First-principles data

## RbScGeBr3Cl3 (space group P1)
HSE12 results
remark: doubtful: it includes the strain energy of another functional's geometry
energy of mixing from RbScGeCl6 and RbScGeBr6 in the P312 structure: -0.857 meV/atom